Simulation summary

a pair of neutral Ca and Rh atoms in vacuum (lowest-energy electronic solution found, vs. two non-interacting atoms) was studied in scalar-relativistic CCSD(T) (remark: not checked against measurements), where its interaction energy ΔE_int at 1.3 Å equals 24.53 eV, its interaction energy ΔE_int at 1.4 Å equals 13.88 eV, its interaction energy ΔE_int at 1.5 Å equals 7.243 eV and its interaction energy ΔE_int at 1.6 Å equals 3.244 eV.
Within harmonic transition-state theory on RPBE//rev-vdW-DF2, the reaction Ir(C2H4)2(Cp)* → Ir(C2H4)(Cp)* + C2H4* on Ir(111) (remark: only an estimate, as no saddle converged) is found to have a log10(k_rev/s⁻¹) at 300 °C, per site at unit coverages of -9.6 and a log10 γ at 300 °C, γ = reaction probability per gas-surface collision of -18.1.
The reaction SiMe3Cl → SiMe3* + Cl* (SiMe3Cl = chlorotrimethylsilane) on Cu(111) (clean surface) (0.88 nm² supercell, gas pressure 10 Pa) was studied in transition-state theory on optB88-vdW//r²SCAN+rVV10 (remark: r2SCAN+rVV10 missed its lab check on sticking probabilities), where its kB T² d ln k/dT for the reaction from the adsorbed state at 250 °C equals 1.06 eV, its log10 of the rate constant from the adsorbed state in s⁻¹ at 250 °C equals 1.9, its log10(k_−1/s⁻¹) for the reverse step at 250 °C equals 1.7 and its log10 of the forward rate per site in s⁻¹ at 250 °C, ignoring the reverse reaction equals -5.0.
Within r²SCAN+rVV10, (1-ethyl-1,4-cyclohexadiene)(ethylbenzene)ruthenium adsorbed on a full inhibitor layer of acetic acid (bound by AcOH + NH2* → C2H3O2* + NH3; 4.3 per nm²) on a-Si3N4 with 4.3 NH2/nm² and 4.3 NH/nm² (surface cell area 1.16 nm²) (remark: not checked against measurements; crowded by its periodic images; one patch of a glass that a learned potential made; the slab has a lower form) is found to have an E_ads of the molecule (negative = bound) of -0.97 eV.
anatase TiO2 co-doped with 1 Ga substituting for Ti and 1 interstitial H per 16 formula units (most stable configuration found, cell and ions fully relaxed, P1 symmetry, ideal anatase axes (a ≤ b), single-domain response at fixed strain, T = 0 K) was studied in PBEsol (remark: the same calculation in r2SCAN+rVV10 missed its lab check), where its mean zero-frequency dielectric permittivity ε(0) equals 48.5, its static relative permittivity along the a axis equals 58.7, its static dielectric tensor component εbb equals 59.4 and its c-axis static κ equals 27.4.
Within ωB97X-D3(BJ), gaseous Zr(OMe)3(SMe)⁺ (doublet, cation of: (methanethiolato)trimethoxozirconium) is found to have a distance from central Zr to ligand O of 1.895 Å, a Zr–S distance of 2.659 Å, a smallest O–Zr–O bond angle of 114 °, a θ_max(O–Zr–O) of 116 °, a min ∠O-Zr-S of 100 ° and a maximum O-Zr-S angle of 107 °.
the gas-phase reaction Ag(hfac)(PH3) → Ag(hfac) + PH3 (hfac: hexafluoroacetylacetonato) was studied in PBE0-D3(BJ) (remark: not checked against measurements), where its BDE at 298 K equals 127.0 kJ mol⁻¹ and its molar reaction entropy Δ_rS_m at 298 K and 1 bar equals 125 J/(mol K).
The O_C–F_i complex in 4H-SiC (P63mc) (4H polytype, charge 0, spin 1/2, on the quasi-cubic site of C, about Cs symmetry, nucleus: Si with 4 C at 1.89 to 1.90 Å, 3.3 Å from the atom with the most spin) was studied in r²SCAN on HSE06 geometries, where its net spin within the atom's Voronoi cell equals 0.021 electrons.
Within r²SCAN+rVV10, the short-circuited TaN(111)/wz-Al0.75Sc0.25N(0001)/TaN(111) heterostructure with each electrode terminated by its N plane (rock-salt TaN strained to fit a film 8 cation layers thick, ordered alloy with the less common cation in zigzag chains, sharp interfaces, single domain, polarized toward the interface in question) (remark: not checked against measurements; an electrode reconstructed) is found to have an areal density of contacts between aluminum in the film and nitrogen in the electrode of 8.4 per nm², a minimum d(Al–N) across the interface (film Al, electrode N) of 1.90 Å, an average Al–N contact length (Al in the film, N in the electrode) of 1.91 Å, an areal density of contacts between scandium in the film and nitrogen in the electrode of 2.8 per nm², a minimum d(Sc–N) across the interface (film Sc, electrode N) of 2.09 Å and an average Sc–N contact length (Sc in the film, N in the electrode) of 2.09 Å.
The reaction O-H* + ZrCp(NMe2)3 → O-Zr(C5H5)(NMe2)2* + HNMe2 (with further changes of bonds; ZrCp(NMe2)3 = (cyclopentadienyl)tris(dimethylamido)zirconium) on amorphous SiO2 with 4.1×10¹⁴ OH/cm² (surface cell area 1.45 nm²) was studied in ωB97M-V//r²SCAN+rVV10 (remark: not checked against measurements; one patch of a glass that a learned potential made; the gaseous product is hardly bound there; the slab has a lower form), where its ΔE, separated reactants → adsorbed products equals -2.17 eV.
Within r²SCAN+rVV10//rev-vdW-DF2, Al(EtCp)I2 adsorbed on Al/Co-terminated CoAl(110) (remark: the same calculation in rev-vdW-DF2 missed its lab check; a bond is so stretched that an adsorbate may be little more than its pieces; some starts fell apart, so it may be short-lived; the slab's lower magnetic state isn't used) is found to have a binding energy to the surface (negative if bound) of -4.62 eV and a formation energy relative to Al(s), CH4(g), HI(g) and H2(g) of 1.05 eV.
An O atom (bonded to 2 In and 2 Zn; 3.34 Å from the defect) at an O vacancy (charge 0; the missing O was bonded to 2 In and 2 Zn; nearest metals Zn at 1.6 Å, In at 2.0 Å, Zn at 2.1 Å, In at 2.3 Å and Zn at 3.4 Å) in amorphous In-Zn mixed oxide with a molar In-to-Zn ratio of 1:1 was studied in r2SCAN (remark: such values missed their lab check; a learned potential made the glass; it may ionize in a larger cell), where its ¹⁷O quadrupolar coupling constant C_Q equals 1.93 MHz and its ηQ equals 0.35.
LaPd2In (P63/mmc) (after r2SCAN structural relaxation) was studied in HSE06 + Boltzmann transport with a constant mean free path (remark: the same calculation in r2SCAN missed its lab check), where its apparent carrier concentration from the magnitude of the mean Hall coefficient at 295 K equals 2.68 ×10²² cm⁻³ and its 295 K Hall mobility per nm of MFP equals 1.68 cm²/Vs.
Within HSE06 on r²SCAN+rVV10 geometries, Zr-substituted anatase TiO2 (3 Zr on Ti sites per 8 formula units) (single quasirandom supercell with P2 symmetry at zero stress) (remark: not checked against measurements) is found to have a calculated energy gap of 3.8 eV.
Cl–H bond cleavage in adsorbed HCl, leaving Cl* and H*, on tetragonal MoSi2(112) with Si termination was studied in optB88-vdW//rev-vdW-DF2 (remark: not checked against measurements), where its reaction energy for separately adsorbed reactants and products equals -1.80 eV.
The reaction O-H* + Ru(EtCp)2 → O-Ru(EtCp)* + EtCpH (Ru(EtCp)2 = bis(ethylcyclopentadienyl)ruthenium) at a full inhibitor layer of bis(dimethylamino)dimethylsilane (bound by SiMe2(NMe2)2 + H* → SiC4H12N* + C2H7N; 1.8 per nm²) on amorphous Al2O3 with 7.2×10¹⁴ OH/cm² (surface cell area 1.11 nm²) was studied in HSE06-D3(BJ)//r²SCAN+rVV10 (remark: not checked against measurements; one patch of a glass that a learned potential made; the slab has a lower form), where its transition-state energy referenced to the reactants at infinite separation equals 2.98 eV, its activation energy from the adsorbed state equals 3.75 eV, its shift of the transition-state energy by the inhibitor, inhibited less uninhibited surface, each at its best site equals 2.03 eV, its ΔE, separated reactants → adsorbed products equals 2.63 eV and its reaction energy from the separated reactants to the separated products equals 3.15 eV.
the dissociative attachment process e + AlCl(NCO) → Cl + Al(NCO)⁻ in the gas phase was studied in ωB97M-V//ωB97X-D3(BJ) (remark: not checked against measurements), where its thermodynamic threshold (T = 0 K) equals 2.81 eV.
Within ωB97X-D3(BJ), gaseous PCl2(NEtMe)⁻ (doublet, anion of: dichloro(ethylmethylamino)phosphine) is found to have a Hirshfeld partial charge on phosphorus of 0.12 e, a lowest Cl Hirshfeld atomic charge of -0.51 e, a maximum Hirshfeld partial charge among the Cl atoms of -0.42 e, a Hirshfeld charge of the ethylmethylamido group of -0.19 e, a Hirshfeld Nα − Nβ for the P atom of 0.73 and a lowest Hirshfeld spin population on a single Cl atom of 0.04.
Within B2GP-PLYP-D3(BJ)//ωB97X-D3(BJ), the gas-phase dissociative electron attachment e⁻ + BCl(NEt2) → B(NEt2) + Cl⁻ (remark: not checked against measurements) is found to have a thermodynamic threshold (T = 0 K) of 0.28 eV.
Within LAK on r²SCAN geometries, an O atom (bonded to 1 In and 3 Zn; 3.09 Å from the defect) at an O vacancy holding one H (charge -1; as H on metal; the missing O was bonded to 2 In and 2 Zn; nearest metals Zn at 1.9 Å, Zn at 2.0 Å, In at 2.2 Å, In at 2.4 Å and Zn at 3.3 Å) in amorphous In-Zn mixed oxide with a molar In-to-Zn ratio of 1:2 (remark: such values missed their lab check; a learned potential made the glass; it may ionize in a larger cell; metals trap two of the electrons, and in HSE06 such forms are almost never as stable as charge +1) is found to have a ¹⁷O quadrupolar coupling constant C_Q of 1.67 MHz.
Within r²SCAN on r²SCAN+rVV10 geometries, a surface O atom (bonded to 2 H and 2 Zn; donating an H bond to F, donating an H bond to O; 0.1 Å below the adsorbate-free surface's top heavy atom) beside intact adsorbed WF6 on a-InGaZnO4 with OH coverage of 6.9 nm⁻² (adsorption density 0.86 nm⁻²) (remark: one small patch, and a learned potential made the glass; the surface is metastable, as it has a lower form; a bond of the surface opens) is found to have a ground-state q_Bader(O) of -1.66 e and a Bader charge of O with the core hole (hole charge included) of -1.10 e.
an As dangling bond (backed by two Ga and one In) with O in place of the As near the interface of Al2O3 on In0.5Ga0.5As(110) (depth 0.6 Å in In0.5Ga0.5As from interface 1, upper In0.5Ga0.5As(110)/Al2O3 interface) was studied in r2SCAN (remark: one site in one model; the defect moves or rebonds away from this site; not checked against measurements), where its passivation reaction energy (negative if exothermic) exchanging atoms with O2 molecules and grey As (Fermi level at mid-gap of In0.5Ga0.5As) equals -1.41 eV.
The reaction [C4H12NSi]H* + Hf(NMe2)4 → [C4H12NSi]Hf(NMe2)3* + HNMe2 (Hf(NMe2)4 = tetrakis(dimethylamido)hafnium) at a full inhibitor layer of bis(dimethylamino)dimethylsilane (bound by SiMe2(NMe2)2 + 2 H* → SiC4H13N* + C2H7N; 2.0 per nm²) on OH-terminated a-WO3 (4.1 OH/nm²) as a model for tungsten native oxide (surface cell area 1.46 nm²) was studied in HSE06-D3(BJ)//r²SCAN+rVV10 (remark: not checked against measurements; a structure isn't fully relaxed; from a constrained structure, not a true saddle; one patch of a glass that a learned potential made; the reference layer relaxed to a lower form), where its activation energy from the adsorbed state equals 1.52 eV.
The band of the C-C stretch of CH bonded to two C and Ru (mixed with the bend of CH bonded to two C and Ru; the 4th highest in wavenumber of 4 such; one mode per cell) at the reacting site after the step aniline → NHPh* + H* (aniline dissociates at a bond to H) on bare ruthenium (0001) substrate (1.0 nm² surface cell) was studied in rev-vdW-DF2 (remark: not checked against measurements; the product may have lower forms), where its infrared intensity per cell for polarization perpendicular to the surface equals 1.1 km/mol.